crystal  symmetry  functional  result
KI2  I4/mmm  r2SCAN+rVV10 shifted to the HSE06 gap  absorption threshold for vertical transitions at α = 10 μm⁻¹ 2.09 eV; ideal solar cell efficiency for a 0.5 μm thick absorber with direct absorption only 19.6 %
MgCuAu2  P4/mmm, no. 123  r2SCAN  CIELAB lightness L* 84; CIE 1976 a* coordinate 5; yellowness (b*) 0.00; CIELAB chroma 5
La3Ir3Si7  Amm2, no. 38  r2SCAN  shear modulus 62.9 GPa; tensile modulus 163 GPa; Poisson's ratio σ 0.29; crystallographic density D_x 8.03 g cm⁻³; bulk modulus of elasticity 130 GPa; universal anisotropy factor A_U 0.05
MnPd2Au9  P4/mmm  r2SCAN  V/N 17 Å^3/atom
Li2YAsO  P4/mmm, no. 123  r2SCAN shifted to the HSE06 gap  refractive index perpendicular to the c axis at 589 nm 2.74; refractive index at 589 nm for light polarized along c 2.68
Bi4Se3S3  Pmc21  HSE06  calculated bandgap 1.7 eV
CsYP4O12  P21/c, no. 14  r2SCAN  pressure coefficient of the band gap dE_g/dP 76.8 meV/GPa; calculated dE_g/d ln V -4.75 eV; calculated change in the smallest direct energy gap per unit volumetric strain -4.82 eV; bulk modulus of elasticity 61.8 GPa
Cu2Sn3  P63/mmc, no. 194  r2SCAN  Cu 3d partial density of states at the Fermi level per eV per Cu atom 0.12; Sn 5s partial density of states at the Fermi level per eV per Sn atom 0.11; Sn 5p partial density of states at the Fermi level per eV per Sn atom 0.40